initially bare Nb(110), after adsorbing 4.3 S per nm², 0.92 nm² cell
functional: rev-vdW-DF2//r²SCAN+rVV10
remark: r2SCAN+rVV10 missed its lab check on level shifts
Φ: 5.13 eV
Δφ vs. the unmodified surface: 0.41 eV